{"formula": "α-cristobalite SiO2(101) with 4.9 single silanols per nm²", "case": "band of the O-H stretch of weakly hydrogen-bonded OH bonded to Hf and Si (one mode per cell) at the reacting site after the step B-O-H* + HfCl4 → B-O-HfCl3* + HCl (earlier: BCl3 binds at O-H and loses Cl as HCl, then H2O replaces the grafted group's Cl with OH, releasing HCl (twice)), 1.6 nm² cell", "xc": "DFT-PBEsol", "remark": "not checked against measurements; the product may have lower forms", "IR intensity per cell from the dynamic dipole normal to the surface [km/mol]": 110}
{"formula": "amorphous Si3N4 with 4.3 NH2 and 4.3 NH per nm²", "case": "band of the antisymmetric C-H stretch of CH3 bonded to N (the 3rd highest in wavenumber of 3 such; 3 modes per cell) at the reacting site after the step N-H* + Hf(NMe2)4 → N-Hf(NMe2)3* + HNMe2, 1.2 nm² cell", "xc": "rev-vdW-DF2", "remark": "not checked against measurements; one small patch, and a learned potential made the glass; the product may have lower forms", "IR intensity per cell from the dynamic dipole normal to the surface [km/mol]": 35}
{"formula": "dimerized Si(100) slab (2×1 reconstruction, one terminal H per dimer atom)", "case": "band of the Hf-N stretch of N bonded to two C and Hf (mixed with the rock of CH3 bonded to C; 3 modes per cell) at the reacting site after the step Si-H* + Hf(NEtMe)4 → Si-Hf(NEtMe)3* + HNEtMe, supercell cross-section 1.2 nm²", "xc": "DFT-PBEsol", "remark": "not checked against measurements; the product may have lower forms; rough, from few k-points", "in-plane IR intensity per cell (x + y) [km/mol]": 110}